First-principles data

| formula | symmetry | method | result |
|---|---|---|---|
| La2Ni4InGe3 | P-4m2 | DFT-r2SCAN | interband contribution to ε2 at 3 eV 9.9; interband contribution to ε2 at 5 eV 8.9 |
| SrSn2Te4 | Cmcm | DFT-HSE06 | calculated band gap including spin-orbit coupling 0.00 eV |
| La₂NiIr₃ | R3̄m | DFT-r2SCAN | Ni quadrupolar coupling constant CQ (absolute value) 5.86 MHz; highest Ni NQR frequency 2.93 MHz |
| CeErSe₃ | Cmcm | r2SCAN+rVV10 | effective density of states for holes at T = 300 K 2.1e+20 cm⁻³; valence-band separation Ev1 − Ev2 within the VBM spin channel 0.00 eV; magnitude of the VBM offset between spin channels 0.50 eV |